Calculated properties

MnFeAl (P-3m1), no spin by r²SCAN+rVV10 → ρ_calc 6.91 g/cm³, cohesive energy 3.88 eV/atom, DOS(EF) 0.746 per eV per atom
Hf3Ga2N (P4132, cubic) by r2SCAN → ρ_calc 12.06 g/cm³, energy relative to competing phases 141 meV per atom, cohesive energy 5.83 eV/atom, DOS(EF) 0.56 per eV per atom
MgSc2S3 (P-3m1, trigonal) by r2SCAN → ρ_calc 3.29 g/cm³, energy relative to competing phases 23 meV per atom, cohesive energy 5.04 eV/atom, DOS(EF) 0.35 per eV per atom
NaGaH4 (Cmcm, orthorhombic) by r2SCAN → ρ_calc 2.06 g/cm³, energy relative to competing phases -17 meV per atom, cohesive energy 2.37 eV/atom
AlF3 (Cmcm) by r2SCAN → ρ_calc 2.86 g/cm³, energy relative to competing phases 8 meV per atom, cohesive energy 5.42 eV/atom [expt.: AlF3 (R-3c): density = 3.197 g/cm³ (293 K), cohesive energy = 2067.5 kJ/mol, or 5.3571 eV per atom (298 K, enthalpy of atomisation at 298.15 K)]
TmSc4Ag5 (P4/mmm, tetragonal) by r2SCAN → ρ_calc 7.22 g/cm³, energy relative to competing phases 4 meV per atom, DOS(EF) 0.66 per eV per atom
Cu2GeTe2Se (Cmc21, orthorhombic) by r2SCAN → ρ_calc 5.90 g/cm³, energy relative to competing phases 46 meV per atom, cohesive energy 3.27 eV/atom
CdZnSn2As4 (I-4, tetragonal) by r²SCAN+rVV10 → ρ_calc 5.61 g/cm³, energy relative to competing phases 6 meV per atom, cohesive energy 2.98 eV/atom
CsTl3Sn (Cmcm) by r²SCAN+rVV10 → ρ_calc 8.20 g/cm³, energy relative to competing phases 23 meV per atom, cohesive energy 2.39 eV/atom, DOS(EF) 0.43 per eV per atom
ZnBe2Se3 (Imm2, orthorhombic) by r²SCAN+rVV10 → ρ_calc 4.74 g/cm³, energy relative to competing phases 13 meV per atom, cohesive energy 3.82 eV/atom
Ba3Hg4Pb7 (C2/m, monoclinic) by r2SCAN → ρ_calc 9.76 g/cm³, energy relative to competing phases 13 meV per atom, cohesive energy 2.42 eV/atom, DOS(EF) 0.38 per eV per atom
Pb3Mn5V2O16 (P-3m1, trigonal) by r²SCAN+U → ρ_calc 6.43 g/cm³, energy relative to competing phases -7 meV per atom